DFT results

crystal; space group; case; functional; lattice thermal conductivity within one 100 nm grain (a) [W/(m K)]; lattice thermal conductivity within one 100 nm grain (b) [W/(m K)]; lattice thermal conductivity within one 100 nm grain (c) [W/(m K)]
CuIn₂PS₂; I4̄m2, No. 119; for T = 300 K; r2SCAN; 4.2; 4.2; 2.3
La₂Ti₂O₅Se₂; C2/m, No. 12; for T = 300 K; r2SCAN; 3.4; 3.5; 1.3
LaRhIrO₆; P3̄1c, No. 163; for T = 600 K; r2SCAN; 2.5; 2.5; 1.9
rhombohedral La2NiMnO6; R-3; at 600 K; r2SCAN+U; 1.4; 1.4; 1.5
Mg₂Cd₃Se₅; I4̄m2, No. 119; for T = 300 K; r2SCAN+rVV10; 3.1; 3.1; 1.5
FrAs₄O₆Cl; P6/mmm, No. 191; for T = 300 K; r2SCAN+rVV10; 4.0; 4.0; 0.36
LiCeO₂; P2₁/c, No. 14; for T = 300 K; r2SCAN+U; 2.2; 1.9; 2.1
K₂PbO₃ (potassium metaplumbate); Pnma, No. 62; for T = 300 K; r2SCAN; 2.1; 1.1; 0.85
Ruddlesden–Popper potassium tetrafluoronickelate; -; for T = 300 K; r2SCAN+U; 2.7; 2.7; 1.4
BaCo₂(PO₄)₂; R3̄, No. 148; for T = 600 K; r2SCAN+U; 2.3; 2.3; 1.1
CsBeCrSe₃; Cmcm, No. 63; for T = 600 K; r2SCAN+rVV10; 2.4; 0.42; 1.1
α-BeI2; Ibam; at 300 K; r2SCAN+rVV10; 0.46; 0.43; 3.0
KAlAs₂O₇; P1̄, No. 2; for T = 600 K; r2SCAN; 1.4; 1.5; 1.3
K2Te3; Pnma; at 300 K; r2SCAN+rVV10; 0.47; 0.42; 0.48
Ba₂TiSe₄; P2₁/m, No. 11; for T = 600 K; r2SCAN+rVV10; 0.40; 0.42; 0.48
Ba₃P₆O₆N₈; P3̄, No. 147; for T = 600 K; r2SCAN; 2.5; 2.5; 1.2